Calculated properties

AM05 predicts that Mg3SiGe (Pmc21) (remark: doubtful: it includes the strain energy of another functional's geometry) has a Mg₃Si₂–Mg₃Ge₂ mixing energy (P4/mbm endmembers as reference) of 3.378 meV/atom.